Calculated properties

Fe₄Co₃Pd in P4/mmm, #123, P4/mmm order with 33% unlike pairs by GGA-PBEsol → magnetization M 2.13 Bohr magnetons per atom